Computed values

Compound, System, Method, Remark, Result
a free-standing (001) film of 5 cation layers cut from non-polar orthorhombic (Pbcn) Hf0.5Zr0.5O2, "indexed on a 5.0 × 5.7 × 5.2 Å cell, Hf and Zr in alternate planes, bare", one-shot HSE06 on r2SCAN+rVV10 orbitals and geometries, not checked against measurements, E_surf (mean of both faces) 1.59 J m-2; excess energy over the monoclinic bulk crystal (space group P21/c) 643.7 meV per cation; bulk energy of the parent phase with respect to monoclinic P21/c bulk 82.6 meV per cation
polar o-phase (Pca21) HfO2 (100) film with 6 layers of metal ions and vacuum on both sides, "polar axis: c, adsorbed HF: 1 per face, cell area: 25 Å²", r2SCAN+rVV10, not checked against measurements, "E_surf (mean of both faces, relative to the crystal and free HF at 0 K) 0.31 J m-2; energy measured from the monoclinic (P21/c) bulk and a reservoir of free HF at 0 K 125.2 meV per cation; bulk energy of the parent phase with respect to monoclinic P21/c bulk 44.8 meV per cation; binding energy per adsorbed HF relative to the pristine film (negative for favorable binding) -2.650 eV"
freestanding (001)-oriented monoclinic ZrO2 (P21/c) thin film with a thickness of 4 cation layers, surface loading of 2 H2O for every 27 Å² of each face, PBEsol on r2SCAN+rVV10 geometries, the same calculation in r2SCAN+rVV10 missed its lab check, "E_surf (mean of both faces, relative to the crystal and free H2O at 0 K) -0.13 J m-2; binding energy per adsorbed H2O relative to the pristine film (negative for favorable binding) -1.388 eV"
a free-standing (100) film of 6 cation layers cut from rutile (P42/mnm) SnO2, "2×1 cell, with 1 × (O replaced by 2 Cl) on each face per 30 Å² cell", PBEsol on r2SCAN+rVV10 geometries, not checked against measurements, "E_surf (mean of both faces, relative to the crystal and free HCl and H2O at 0 K) 0.64 J m-2; energy relative to the bulk rutile (P42/mnm) phase and free HCl and H2O at 0 K 201.9 meV per cation; ΔE_rxn per O exchanged for 2 Cl (clean-slab reference, HCl consumed, H2O formed, negative if favored) -1.193 eV; magnitude of the vacuum potential step across the slab 0.00 eV"